Calculated properties

compound, symmetry, system, functional, result
Rb2AuCl (rubidium gold chloride), "P4/mmm, no. 123", -, SCAN, calculated minimum direct band gap 2.868 eV
pyrite-type ZnSe2, -, -, DSH, calculated minimum direct band gap 1.982 eV
Al1 B2 N2 P1, "I-4m2, no. 119", -, DFT-LDA, calculated minimum direct band gap 1.321 eV
B5 N4 P1, "I-4, no. 82", -, HSE06 hybrid DFT, calculated minimum direct band gap 4.906 eV; directional harmonic mean hole mass ⟨1/mh*⟩⁻¹ 0.537 m_e
In2Al3As5, I-4m2, on the lattice of Ga2Al3As5, r2SCAN+D3(BJ)+SOC, calculated minimum direct band gap 1.372 eV
Mg3 S5 Se2 Zn4, "R3m, no. 160", -, r2SCAN0+SOC, calculated minimum direct band gap 3.889 eV
ZnSnF6, Fm-3m, -, r2SCAN0, calculated minimum direct band gap 7.346 eV
SrAg2Te2 (strontium silver telluride), "P-3m1, no. 164", -, LDA (VWN), calculated minimum direct band gap 0.632 eV